First-principles data

| Formula | Space group | Method | Remark | Energy of formation [eV/atom] | observed |
|---|---|---|---|---|---|
| cubic HfO₃Pb | Pm3̄m | PBEsol | - | -2.63 | - |
| CO₈Si₃ | P3m1 | r2SCAN | doubtful: it includes the strain energy of another functional's geometry | -2.37 | - |
| Ba2EuSi6 | P-3m1 | PBEsol | - | -0.47 | - |
| V3PdCd8 | P4/mmm | optB86b-vdW | not the ground state; doubtful: it includes the strain energy of another functional's geometry | 0.20 | - |
| AlN₅Y₄ | R3̄m | PBE | doubtful: it includes the strain energy of another functional's geometry | -1.48 | - |
| B₆La | Pm3̄m | PBEsol | - | -0.56 | formation enthalpy -400 kJ/mol, or -0.592 eV/atom (cubic hexaboride) |
| ordered Sn₀.₁Ge₀.₉ | R3m | AM05 | doubtful: it includes the strain energy of another functional's geometry | 0.03 | - |
| SiO2 | C2 | PBEsol | doubtful: it includes the strain energy of another functional's geometry | -2.85 | SiO2 (low quartz (α), P3121): formation enthalpy -910.7 kJ/mol (298 K) |
| MoS₈VW₂ | Pmm2 | PBE+D3(BJ) | - | -0.97 | - |
| Ba₃Hf₂O₉Zr | P3̄m1 | PBEsol | - | -3.41 | - |
| Fe₂O₆SnSr | P4/mmm | PBEsol | doubtful: it includes the strain energy of another functional's geometry | -1.64 | - |
| ZnNTe3 | C2/m | PBE+D3(BJ) | doubtful | 0.41 | - |
| H₂LiZn | P4/mmm | PET-OMAD-S (machine-learned potential) | - | -0.03 | - |
| Ba₂CaHf₃O₉ | P4/mmm | PBE | - | -3.34 | - |
| Co₁₁Ta₅ | P4mm | PBEsol | - | -0.16 | - |
| AlAsGaIn₂N₃ | Amm2 | PET-OMat-S+D3(BJ) (machine-learned potential) | - | -0.16 | - |